DFT results

amorphous In-Ga-Zn oxide (In:Ga:Zn = 1:4:1), Ga atom (bonded to 6 O at 1.96 to 2.07 Å), defect-free, quenched sample 5 | LAK on r2SCAN geometries (remark: such values missed their lab check; a learned potential made the glass; the sign means little, as η is near 1) | quadrupole coupling C_Q of ⁷¹Ga -8.4 MHz
amorphous Ga-Zn oxide (Ga:Zn = 2:1), Ga atom (bonded to 4 O; 2.36 Å from the defect) at interstitial H (charge -1; as a hydroxyl; nearest metals Ga at 2.4 Å, Ga at 2.6 Å, Ga at 2.8 Å, Ga at 2.9 Å and Ga at 3.1 Å) | DFT-r2SCAN (remark: such values missed their lab check; a learned potential made the glass; metals trap two of the electrons) | quadrupole coupling C_Q of ⁷¹Ga -13.3 MHz | field-gradient asymmetry η 0.31
amorphous In-Ga-O with In:Ga = 1:2, Ga atom (bonded to 6 O; 2.52 Å from the defect) at interstitial H (charge +1; as a hydroxyl; nearest metals Ga at 2.4 Å, Ga at 2.5 Å, In at 3.0 Å, Ga at 3.2 Å and Ga at 3.3 Å) | HSE06 on r2SCAN geometries (remark: such values missed their lab check; a learned potential made the glass; includes a lasting rearrangement of the glass) | quadrupole coupling C_Q of ⁷¹Ga 12.4 MHz
amorphous In-Ga-O with In:Ga = 1:5, Ga atom (bonded to 4 O at 1.82 to 1.89 Å) (the 3rd highest in coupling of 4 such), sample 4, generated by quenching, no defect introduced | LAK on r2SCAN geometries (remark: such values missed their lab check; a learned potential made the glass; the sign means little, as η is near 1) | quadrupole coupling C_Q of ⁷¹Ga 13.5 MHz
glassy Ga2O3, Ga atom (bonded to 4 O; 3.34 Å from the defect) at an O vacancy (charge +2; the missing O was bonded to 3 Ga; nearest metals Ga at 1.7 Å, Ga at 2.0 Å, Ga at 2.8 Å, Ga at 3.3 Å and Ga at 3.3 Å) | DFT-r2SCAN (remark: such values missed their lab check; a learned potential made the glass; includes a lasting rearrangement of the glass; the sign means little, as η is near 1) | quadrupole coupling C_Q of ⁷¹Ga 19.5 MHz | field-gradient asymmetry η 0.94